{"compound": "orthorhombic CuBi", "space_group": "Pmma", "system": "atomically thin sheet, 2-layer slab", "method": "HSE06+D3(BJ)", "remark": "doubtful", "WF [eV]": 4.01}